DFT results

We ran RPBE on hexagonal HfN [P63/mmc] and found that its near-Fermi-level density of states (DOS, window half-width ≈ 0.2 eV) is 0.234 states/eV per atom and its average Fermi velocity is 7.442 10⁵ m/s.